{"formula": "cubic zinc telluride", "case": "Mg substitutional on Zn (Mg_Zn), neutral defects, 1 × 10²⁰ cm⁻³, 300 K, RTA", "xc": "r2SCAN + T-matrix and Boltzmann transport", "remark": "this method missed its lab check; the change in the bonds probably reaches beyond the atoms calculated", "frequency up to which the spectral thermal conductivity integrates to 50% of κ_lat [THz]": 0.98, "phonon mean-free-path threshold below which 50% of heat conduction occurs [nm]": 380}
{"formula": "MgO", "sg": "Fm-3m", "case": "Pd on Mg's site, neutral, 2 unpaired electrons, 1e20 defects/cm³, 300 K, relaxation-time approximation", "xc": "HSE06 (partly with r2SCAN force constants) + T-matrix and Boltzmann transport", "remark": "the same calculation in r2SCAN missed its lab check; leaves out scattering by the defect's spin or reorientation", "frequency up to which the spectral thermal conductivity integrates to 50% of κ_lat [THz]": 6.7, "phonon mean-free-path threshold below which 50% of heat conduction occurs [nm]": 24}
{"formula": "BN", "sg": "F-43m", "case": "interstitial W, neutral, 1e20 defects/cm³, 300 K, relaxation-time approximation", "xc": "HSE06 (partly with r2SCAN force constants) + T-matrix and Boltzmann transport", "remark": "the same calculation in r2SCAN missed its lab check; from a small supercell, whose images affect the defect strongly", "frequency up to which the spectral thermal conductivity integrates to 50% of κ_lat [THz]": 11, "phonon mean-free-path threshold below which 50% of heat conduction occurs [nm]": 35}
{"formula": "cubic gallium arsenide", "case": "Ta substitutional on Ga (Ta_Ga), defect charge +2, conc. 1E20 cm-3, temp. 300 K, relaxation-time approx., w/o free-carrier scattering", "xc": "PBEsol (partly with r2SCAN force constants) + T-matrix and Boltzmann transport", "remark": "the same calculation in r2SCAN missed its lab check on dopants that give free carriers; the defect's scattering is probably a little low; from a small supercell, whose images affect the defect strongly", "frequency up to which the spectral thermal conductivity integrates to 50% of κ_lat [THz]": 1.1, "phonon mean-free-path threshold below which 50% of heat conduction occurs [nm]": 200}
{"formula": "beta-Ga2O3", "sg": "C2/m", "case": "Au on Ga's site, octahedral Ga site, neutral, 1e20 defects/cm³, 300 K, relaxation-time approximation", "xc": "PBEsol (partly with r2SCAN force constants) + T-matrix and Boltzmann transport", "remark": "the same calculation in r2SCAN missed its lab check", "frequency up to which the spectral thermal conductivity integrates to 50% of κ_lat [THz]": 2.0, "phonon mean-free-path threshold below which 50% of heat conduction occurs [nm]": 67}
{"formula": "zinc-blende indium arsenide", "case": "Mn substitutional on In (Mn_In), within the relaxation time approximation at 300 K, 1 × 10^20 defects per cm^3, each with charge -1 and 5 unpaired electrons, no scattering by free carriers", "xc": "r2SCAN + T-matrix and Boltzmann transport", "remark": "this method missed its lab check on dopants that give free carriers; the defect's scattering is probably a little low; leaves out scattering by the defect's spin or reorientation; the change in the bonds probably reaches beyond the atoms calculated; the host's gap nearly or wholly closes in this functional", "frequency up to which the spectral thermal conductivity integrates to 50% of κ_lat [THz]": 1.0, "phonon mean-free-path threshold below which 50% of heat conduction occurs [nm]": 380}